AuGaSe2 (P42/m) by MGGAC -> mean electron mass 1.01 m_e
ZrTeHCl (R3m, #160) by r²SCAN+D3(BJ) -> mean electron mass 0.91 m_e
YBi₃Se₄F₄ (P3m1, #156) by rVV10 -> mean electron mass 0.41 m_e
Li₂BaSnO₄ (I4̄2m, #121) by DFT (r2SCAN) -> mean electron mass 0.47 m_e
RbLaSnBr₆ (P312, #149) by DFT (r2SCAN) (remark: doubtful: two programs disagree under PBEsol) -> mean electron mass 6.85 m_e
Sr₂CdAsSb (Cmc2₁, #36) by DFT (PBEsol) -> mean electron mass 0.09 m_e
Ag₂HgO₄ (I4₁/a, #88) by DFT (PBEsol) (remark: doubtful: two programs disagree under PBEsol) -> mean electron mass 2.80 m_e
Cd2P2O7 (C2/m) by rev-vdW-DF2+U -> mean electron mass 0.42 m_e
Lu₂TaNbO₈ (I4̄, #82) by DFT (r2SCAN) -> mean electron mass 2.91 m_e
CsKS (P42/mmc) by DFT (PBEsol) -> mean electron mass 0.36 m_e
KNa₅H₄F₂ (Cm, #8) by r²SCAN+D3(BJ) -> mean electron mass 0.57 m_e
NaScMnCl₆ (P312, #149) by r²SCAN+rVV10 (remark: doubtful) -> mean electron mass 2.61 m_e
Sc₂SnSi₃O₁₁ (P1, #1) by MS1 -> mean electron mass 0.82 m_e
GaB₄P₄Sb (I4̄, #82) by DFT (LDA) -> mean electron mass 0.31 m_e
AgGaC4P2N2 (Cmm2) by DFT (r2SCAN) -> mean electron mass 1.67 m_e
Cs2CaCd2Te4 (C2/m) by BEEF-vdW -> mean electron mass 0.24 m_e
ordered RbSe₀.₇₅S₀.₂₅ (P3m1, #156) by DFT (LDA) -> mean electron mass 0.56 m_e
In₂Ga₃Sb₂As₃ (Imm2, #44) by hybrid DFT (HSE06) (remark: doubtful: the gap is so narrow that the bands may be inverted) -> mean electron mass 0.03 m_e
RbKAuAs (P2₁/m, #11) by MS2 -> mean electron mass 0.33 m_e
NaLuTe2 (P-3m1) by DFT (r2SCAN) (remark: doubtful) -> mean electron mass 0.62 m_e
Ca₃S₂Se (P3̄m1, #164) by DFT (r2SCAN) -> mean electron mass 0.42 m_e
LiYPtSn (F4̄3m, #216) by DFT (PBEsol) (remark: doubtful) -> mean electron mass 1.14 m_e
FeOsC₈O₈ (C2/m, #12) by rVV10 (remark: doubtful) -> mean electron mass 2.07 m_e
SnHf2SiO8 (C2/m) by DFT (LDA) -> mean electron mass 0.40 m_e
MgWO4 (C2/c) by rVV10 -> mean electron mass 2.19 m_e
Ag₆TaNbS₈ (P4̄m2, #115) by r²SCAN-L -> mean electron mass 1.58 m_e
Pb2TiHfO6 (P4mm) by DFT (PBEsol) (remark: doubtful) -> mean electron mass 0.81 m_e
ScSiSe₃ (R3̄, #148) by rVV10 -> mean electron mass 0.96 m_e
Hg₃Mg₄Se₇ (R3, #146) by SOGGA -> mean electron mass 0.10 m_e
SnAs₂O₆F₂ (P3̄m1, #164) by optB86b-vdW -> mean electron mass 0.43 m_e
InGa₂Al₂Sb₅ (Cm, #8) by DFT (r2SCAN) (remark: doubtful) -> mean electron mass 0.06 m_e
ordered HfS₀.₂₅Se₁.₇₅ (P3m1, #156) by optB86b-vdW -> mean electron mass 0.46 m_e